Calculated properties

Crystal & Symmetry & Case & Functional & Remark & Result \\
\hline
Zn$_{3}$Al & I4/mmm & Ge substituting for Al, site fraction 1/8 & GGA-PBEsol & - & average DOS within approximately ±0.4 eV of the Fermi level 0.316 states/eV per atom \\
Zr$_{4}$NiP & P4/mcc & - & LDA & - & average DOS within approximately ±0.4 eV of the Fermi level 0.965 states/eV per atom \\
C15 LaPt$_{2}$ & - & - & vdW-DF3-opt2 & - & average DOS within approximately ±0.4 eV of the Fermi level 0.517 states/eV per atom \\
VIrO$_{5}$ & C2/c & neutral vanadium-site vacancy, 28 atoms per supercell & GGA-PBEsol & - & average DOS within approximately ±0.4 eV of the Fermi level 0.443 states/eV per atom; degree of spin polarisation around E$_{F}$ 17.12 %; net spin magnetisation per cell 2.908 μ_B; largest on-site spin moment 0.629 μ_B \\
K3Ag2F7 & Ccce & - & MS-B86bl & - & average DOS within approximately ±0.4 eV of the Fermi level 0.249 states/eV per atom \\
ZnAl & P4/nmm & neutral O at an interstitial site, 32 atoms per supercell & WC & doubtful & average DOS within approximately ±0.4 eV of the Fermi level 0.323 states/eV per atom \\
CaRh$_{2}$O$_{6}$ & P$\bar{3}$1m & neutral interstitial Rh, 27 atoms per supercell & OFR2 & - & average DOS within approximately ±0.4 eV of the Fermi level 0.532 states/eV per atom; degree of spin polarisation around E$_{F}$ -13.51 %; net spin magnetisation per cell 8.76 μ_B; largest on-site spin moment 0.847 μ_B \\
C15 TiCr$_{2}$ & - & As substituting for Cr, site fraction 1/16 & optB86b-vdW & doubtful: the average over energy may be far from the value at the Fermi level itself, and can even change the other way & average DOS within approximately ±0.4 eV of the Fermi level 0.815 states/eV per atom \\
FeRhNi$_{6}$ & P4/mmm & - & LDA & - & average DOS within approximately ±0.4 eV of the Fermi level 1.436 states/eV per atom; degree of spin polarisation around E$_{F}$ -36.73 %; largest on-site spin moment 2.739 μ_B \\
Ta$_{2}$Nb$_{5}$Rh & I4/mmm & neutral Rh-site vacancy, 32 atoms per supercell & r²SCAN+SOC & - & average DOS within approximately ±0.4 eV of the Fermi level 0.895 states/eV per atom \\
Nb$_{12}$Ga$_{6}$B$_{5}$C & P$\bar{3}$1m & - & r²SCAN & - & average DOS within approximately ±0.4 eV of the Fermi level 0.308 states/eV per atom \\
TiNb3Al12 & Im-3m & - & N12-SX & - & average DOS within approximately ±0.4 eV of the Fermi level 0.426 states/eV per atom \\